{"compound": "SnSe", "space_group": "P21/m", "method": "r²SCAN+rVV10", "orientationally averaged effective hole mass (harmonic average) [m_e]": 0.130, "observed": "SnSe (orthorhombic, distorted NaCl, Pnma): hole mass = 0.15 m_e"}
{"compound": "Sb3Al2N3P2", "space_group": "Cm, #8", "method": "optB88-vdW", "remark": "doubtful: it includes the strain energy of another functional's geometry", "enthalpy of formation [eV/atom]": -0.17}
{"compound": "Pb2CdSnTe4", "space_group": "R3m, #160", "method": "HSE12", "theoretical minimum direct band gap [eV]": 1.123}
{"compound": "Pd2CuIn", "space_group": "P4/mmm", "method": "vdW-DF-C09", "theoretical electronic band gap [eV]": 0.00}